DFT results

## As3AuSiTh5 [Imm2], (105) facet
r²SCAN+rVV10 results
surface energy: 1.1 J/m²

## Zr3TaOs3Si2 (zirconium tantalum osmium silicide) [P-62m], (11-20) facet
r2SCAN meta-GGA results
surface energy: 2.5 J/m²

## Sc3HfH8 (scandium hafnium hydride) [R-3m], (10-14) facet
r2SCAN meta-GGA results
surface energy: 1.1 J/m²

## TeO3 [Im-3], (211) surface
r2SCAN meta-GGA results
surface energy: 1.4 J/m²

## ordered Rb3AsTe0.5Se1.5S2 [Cm], (010) facet
r2SCAN meta-GGA results
surface energy: 0.2 J/m²

## Ca2BiO4 (calcium bismuth oxide) [Pbam], (221) facet
r2SCAN meta-GGA results
remark: perhaps lowered by a distortion
surface energy: 0.7 J/m²

## Li9Be2As2O2Cl3 [I4/mmm], (103) surface
r2SCAN meta-GGA results
surface energy: 0.6 J/m²

## NaCdP (sodium cadmium phosphide) [P4/nmm], (001) facet
r2SCAN meta-GGA results
surface energy: 0.3 J/m²

## intermetallic Ti3Ni8Zn5 [Pm-3m], (211) facet, treated as non-magnetic
DFT (PBEsol) results
surface energy: 2.2 J/m²

## FeNi3GaGe3 (iron nickel gallium germanide) [Pm], (011) facet
DFT (PBEsol) results
surface energy: 1.6 J/m²

## intermetallic Ta2Mn3Co [R-3m], (10-17) facet
r2SCAN meta-GGA results
surface energy: 3.0 J/m²

## Pb2PoS [R-3m], (10-11) surface
r²SCAN+rVV10 results
surface energy: 0.4 J/m²